- InGaZnO4 (amorphous, low density, 5.24 g/cm³), In atom (bonded to 5 O at 2.04 to 2.29 Å), undefected host, quenched structure no. 3: r²SCAN (remark: such values missed their lab check, which had only other elements; a learned potential made the glass; the sign means little, as η is near 1) ¹¹⁵In nuclear quadrupole coupling constant (C_Q) 144 MHz, electric-field-gradient (EFG) asymmetry η 0.96